First-principles data

Formula & Symmetry & Case & Functional & Result \\
\hline
La$_{2}$Pd$_{3}$Pt$_{9}$Sb$_{2}$ & I4/mmm, tetragonal & - & PBEsol & density of electronic states g(E) within roughly 0.4 eV on either side of the Fermi level 0.369 states/eV per atom; excess enthalpy over a mechanical mixture of P4/mmm LaPd$_{6}$Sb and P4/mmm LaPt$_{6}$Sb -22.42 meV atom⁻¹ \\
Sc5PBi4 & Immm & - & PET-OMat-S (machine-learned potential) & formation energy -0.77 eV per atom \\
rock-salt americium phosphide & - & (001) face, 11.2 Å film & r²SCAN & specific surface energy 0.82 J/m2 \\
Rb$_{4}$AuBr$_{3}$ & Cmmm, orthorhombic & V$_{Au}^{×}$, 32-atom cell & r²SCAN & total magnetization of the cell 1 μ_B; highest spin moment of any atom 0.021 μ_B \\